DFT results

## CH2OH(ads) on Rh(111) with an initial acetylacetonate coverage of 1.9 per nm², 1.57 nm² cell, acac: acetylacetonate
rev-vdW-DF2 results
shortest bond from adsorbate C to surface Rh: 2.07 Å
shortest bond from adsorbate O to surface Rh: 2.23 Å
C-H bond length within the adsorbate: 1.10 Å
C-O bond length within the adsorbate: 1.45 Å
O-H bond length within the adsorbate: 1.00 Å